Simulation summary

Compound & Space group & Theory & Volume [Å^3/atom] \\
\hline
MoWN2 & P-3m1 & PBE & 10.1 \\